When the 119Sn Mössbauer spectrum of Sr2Pd3SnGe4 (P-4m2) is calculated with DFT (r2SCAN), the Sn isomer shift relative to CaSnO<sub>3</sub> or SnO<sub>2</sub> is 1.91 mm/s, the Sn quadrupole splitting is 0.82 mm/s, the EFG tensor eigenvalue V<sub>zz</sub> for Sn is -9.84 ×10²¹ V/m² and the EFG asymmetry (Sn) is 0.00.

We ran DFT (r2SCAN) on Sn-119 Moessbauer spectrometry of CaSn<sub>2</sub>Ge (#123) and found that its Sn isomer shift relative to CaSnO<sub>3</sub> or SnO<sub>2</sub> is 2.54 mm/s, its Sn quadrupole splitting is -1.08 mm/s, its EFG tensor eigenvalue V<sub>zz</sub> for Sn is 12.9 ×10²¹ V/m² and its EFG asymmetry (Sn) is 0.26.

When Sn-119 Moessbauer spectrometry of SrPtSnGe<sub>2</sub> (#107) is calculated with DFT (r2SCAN), the Sn isomer shift relative to CaSnO<sub>3</sub> or SnO<sub>2</sub> is 2.00 mm/s, the Sn quadrupole splitting is 0.77 mm/s, the EFG tensor eigenvalue V<sub>zz</sub> for Sn is -9.31 ×10²¹ V/m² and the EFG asymmetry (Sn) is 0.00.

When Sn-119 Moessbauer spectrometry of YCrSnO<sub>6</sub> (#9) is calculated with DFT (r2SCAN), the Sn isomer shift relative to CaSnO<sub>3</sub> or SnO<sub>2</sub> is 0.20 mm/s, the Sn quadrupole splitting is 0.82 mm/s, the EFG tensor eigenvalue V<sub>zz</sub> for Sn is -9.46 ×10²¹ V/m² and the EFG asymmetry (Sn) is 0.54.

We ran DFT (r2SCAN) on Sn-119 Moessbauer spectrometry of LaRhIrSnP (#129) and found that its Sn isomer shift relative to CaSnO<sub>3</sub> or SnO<sub>2</sub> is 1.72 mm/s, its Sn quadrupole splitting is 0.99 mm/s, its EFG tensor eigenvalue V<sub>zz</sub> for Sn is -11.9 ×10²¹ V/m² and its EFG asymmetry (Sn) is 0.00.

We ran r2SCAN+rVV10 on Sn-119 Moessbauer spectrometry of CaLa<sub>2</sub>SnN (#123) and found that its Sn isomer shift relative to CaSnO<sub>3</sub> or SnO<sub>2</sub> is 1.74 mm/s, its Sn quadrupole splitting is 0.30 mm/s, its EFG tensor eigenvalue V<sub>zz</sub> for Sn is -3.63 ×10²¹ V/m² and its EFG asymmetry (Sn) is 0.00.

When the 119Sn Mössbauer spectrum of AgAuSn2Se4 (Fmm2) is calculated with r2SCAN+rVV10, the Sn isomer shift relative to CaSnO<sub>3</sub> or SnO<sub>2</sub> is 2.60 mm/s, the Sn quadrupole splitting is 0.44 mm/s, the EFG tensor eigenvalue V<sub>zz</sub> for Sn is -4.67 ×10²¹ V/m² and the EFG asymmetry (Sn) is 0.95.

When Sn-119 Moessbauer spectrometry of Ti<sub>4</sub>AlSnN<sub>2</sub> (#187) is calculated with DFT (r2SCAN), the Sn isomer shift relative to CaSnO<sub>3</sub> or SnO<sub>2</sub> is 1.93 mm/s, the Sn quadrupole splitting is 2.14 mm/s, the EFG tensor eigenvalue V<sub>zz</sub> for Sn is -25.8 ×10²¹ V/m² and the EFG asymmetry (Sn) is 0.00.

We ran DFT (r2SCAN) on Sn-119 Moessbauer spectrometry of TiCu<sub>4</sub>Sn (#216) and found that its Sn isomer shift relative to CaSnO<sub>3</sub> or SnO<sub>2</sub> is 1.36 mm/s and its Sn quadrupole splitting is 0.00 mm/s.

We ran r2SCAN+rVV10 on Sn-119 Moessbauer spectrometry of CuSnGeTe<sub>3</sub> (#11) and found that its Sn isomer shift relative to CaSnO<sub>3</sub> or SnO<sub>2</sub> is 3.27 mm/s, its Sn quadrupole splitting is 0.34 mm/s, its EFG tensor eigenvalue V<sub>zz</sub> for Sn is -4.05 ×10²¹ V/m² and its EFG asymmetry (Sn) is 0.33.

We ran DFT (r2SCAN) on Sn-119 Moessbauer spectrometry of V<sub>6</sub>Mo<sub>5</sub>Sn (#71) and found that its Sn isomer shift relative to CaSnO<sub>3</sub> or SnO<sub>2</sub> is 1.37 mm/s, its Sn quadrupole splitting is -0.24 mm/s, its EFG tensor eigenvalue V<sub>zz</sub> for Sn is 2.92 ×10²¹ V/m² and its EFG asymmetry (Sn) is 0.15.

When Sn-119 Moessbauer spectrometry of Sr<sub>2</sub>PdSn (#38) is calculated with DFT (r2SCAN), the Sn isomer shift relative to CaSnO<sub>3</sub> or SnO<sub>2</sub> is 1.88 mm/s, the Sn quadrupole splitting is 0.69 mm/s, the EFG tensor eigenvalue V<sub>zz</sub> for Sn is -8.26 ×10²¹ V/m² and the EFG asymmetry (Sn) is 0.25.

When Sn-119 Moessbauer spectrometry of SrSnSb<sub>2</sub> (#140) is calculated with r2SCAN+rVV10, the Sn isomer shift relative to CaSnO<sub>3</sub> or SnO<sub>2</sub> is 2.12 mm/s, the Sn quadrupole splitting is -0.03 mm/s, the EFG tensor eigenvalue V<sub>zz</sub> for Sn is 0.40 ×10²¹ V/m² and the EFG asymmetry (Sn) is 0.00.

We ran DFT (r2SCAN) on Sn-119 Moessbauer spectrometry of ScAgSn (#186) and found that its Sn isomer shift relative to CaSnO<sub>3</sub> or SnO<sub>2</sub> is 1.66 mm/s, its Sn quadrupole splitting is -0.50 mm/s, its EFG tensor eigenvalue V<sub>zz</sub> for Sn is 6.06 ×10²¹ V/m² and its EFG asymmetry (Sn) is 0.00.

When Sn-119 Moessbauer spectrometry of ordered Ba<sub>0.5</sub>Ca<sub>0.5</sub>SnO<sub>3</sub> (#31) is calculated with DFT (r2SCAN), the Sn isomer shift relative to CaSnO<sub>3</sub> or SnO<sub>2</sub> is 0.09 mm/s, the Sn quadrupole splitting is -0.13 mm/s, the EFG tensor eigenvalue V<sub>zz</sub> for Sn is 1.49 ×10²¹ V/m² and the EFG asymmetry (Sn) is 0.45.

When Sn-119 Moessbauer spectrometry of CaYAgSn (#216) is calculated with DFT (r2SCAN), the Sn isomer shift relative to CaSnO<sub>3</sub> or SnO<sub>2</sub> is 1.90 mm/s and the Sn quadrupole splitting is 0.00 mm/s.

When Sn-119 Moessbauer spectrometry of La<sub>5</sub>Sn<sub>3</sub>Se (#193) is calculated with DFT (r2SCAN), the Sn isomer shift relative to CaSnO<sub>3</sub> or SnO<sub>2</sub> is 1.90 mm/s, the Sn quadrupole splitting is -0.85 mm/s, the EFG tensor eigenvalue V<sub>zz</sub> for Sn is 10.3 ×10²¹ V/m² and the EFG asymmetry (Sn) is 0.05.

When the 119Sn Mössbauer spectrum of Pd8AuSn6 (R-3) is calculated with DFT (r2SCAN), the Sn isomer shift relative to CaSnO<sub>3</sub> or SnO<sub>2</sub> is 1.84 mm/s, the Sn quadrupole splitting is 0.35 mm/s, the EFG tensor eigenvalue V<sub>zz</sub> for Sn is -4.10 ×10²¹ V/m² and the EFG asymmetry (Sn) is 0.33.

We ran DFT (r2SCAN) on Sn-119 Moessbauer spectrometry of V<sub>4</sub>ZnSnC<sub>2</sub> (#187) and found that its Sn isomer shift relative to CaSnO<sub>3</sub> or SnO<sub>2</sub> is 1.92 mm/s, its Sn quadrupole splitting is 2.19 mm/s, its EFG tensor eigenvalue V<sub>zz</sub> for Sn is -26.4 ×10²¹ V/m² and its EFG asymmetry (Sn) is 0.04.

We ran r2SCAN+rVV10 on Sn-119 Moessbauer spectrometry of PbSnGeCl<sub>6</sub> (#102) and found that its Sn isomer shift relative to CaSnO<sub>3</sub> or SnO<sub>2</sub> is 4.35 mm/s, its Sn quadrupole splitting is -0.20 mm/s, its EFG tensor eigenvalue V<sub>zz</sub> for Sn is 2.17 ×10²¹ V/m² and its EFG asymmetry (Sn) is 0.85.

When Sn-119 Moessbauer spectrometry of Bi<sub>2</sub>Sn<sub>2</sub>Se<sub>5</sub> (#164) is calculated with r2SCAN+rVV10, the Sn isomer shift relative to CaSnO<sub>3</sub> or SnO<sub>2</sub> is 3.72 mm/s, the Sn quadrupole splitting is 0.01 mm/s, the EFG tensor eigenvalue V<sub>zz</sub> for Sn is -0.141 ×10²¹ V/m² and the EFG asymmetry (Sn) is 0.00.

When Sn-119 Moessbauer spectrometry of SnNbMoO<sub>6</sub> (#102) is calculated with DFT (r2SCAN), the Sn isomer shift relative to CaSnO<sub>3</sub> or SnO<sub>2</sub> is 0.18 mm/s, the Sn quadrupole splitting is 0.36 mm/s, the EFG tensor eigenvalue V<sub>zz</sub> for Sn is -4.10 ×10²¹ V/m² and the EFG asymmetry (Sn) is 0.58.

When Sn-119 Moessbauer spectrometry of InSnO<sub>2</sub>F (#99) is calculated with r2SCAN+rVV10, the Sn isomer shift relative to CaSnO<sub>3</sub> or SnO<sub>2</sub> is 3.28 mm/s, the Sn quadrupole splitting is 1.23 mm/s, the EFG tensor eigenvalue V<sub>zz</sub> for Sn is -14.9 ×10²¹ V/m² and the EFG asymmetry (Sn) is 0.00.

We ran DFT (r2SCAN) on Sn-119 Moessbauer spectrometry of Na<sub>2</sub>SnGeO<sub>5</sub> (#129) and found that its Sn isomer shift relative to CaSnO<sub>3</sub> or SnO<sub>2</sub> is 0.38 mm/s, its Sn quadrupole splitting is 0.61 mm/s, its EFG tensor eigenvalue V<sub>zz</sub> for Sn is -7.37 ×10²¹ V/m² and its EFG asymmetry (Sn) is 0.00.